DFT results

1. Cr₅V₃ in #229: r²SCAN density 7.212 g/cm³, mean distance to the nearest neighbour 2.490 Å, lattice constant a 5.750 Å, mean distance from Cr to its 8 nearest neighbours 2.490 Å